First-principles data

SrCaMg (I4mm)
functional: r2SCAN meta-GGA
bulk modulus: 19 GPa

CaRhTeO6 (P-31c)
functional: r2SCAN meta-GGA
electrons per atom (filled shells, Rh 4d): 6.9
band centre from the valence band top (filled shells, Rh 4d): -3.20 eV
electrons per atom (filled shells, Te 5s): 0.7
band centre from the valence band top (filled shells, Te 5s): -10.10 eV
electrons per atom (filled shells, Te 5p): 1.2
band centre from the valence band top (filled shells, Te 5p): -6.24 eV

Ba2LuO3Br (P4/nmm)
functional: r2SCAN meta-GGA
mean Bader basin volume (Ba): 24.8 Å³
mean Bader basin volume (Lu): 12.2 Å³
mean Bader basin volume (O): 16.0 Å³
mean Bader basin volume (Br): 35.4 Å³

CeP (Fm-3m)
functional: r²SCAN+rVV10
unscreened plasma energy of free electrons: 2.11 eV
lowest plasmon: 11.13 eV
sunlight absorbed by an opaque piece: 65 %
daylight through a 10 nm film: 38 %
mean interband ε2 from 800 to 2500 nm: 6.2

Na3RhPu3S8 (R-3m)
functional: r2SCAN meta-GGA
magnetisation: 0.46 T
spin polarisation at Fermi level: 100 %

WNi2Ir (Pmmn)
functional: r2SCAN meta-GGA
interband ε2 (3 eV): 28
interband ε2 (5 eV): 9.4

Sn3S2Br2 (C2/m)
functional: r²SCAN+rVV10
nearest neighbours (Sn–S): 2.66 Å
nearest neighbours (Sn–Br): 2.95 Å

Hf4Ag3Au (P4mm)
functional: r2SCAN meta-GGA
plasma frequency: 3.72 eV
rms Fermi velocity: 4.58 ×10⁵ m/s
resistivity times mean free path: 17.9 ×10⁻¹⁶ Ω m²
lowest plasma frequency: 3.09 eV
highest plasma frequency: 4.00 eV
resistivity times mean free path along best axis: 16.1 ×10⁻¹⁶ Ω m²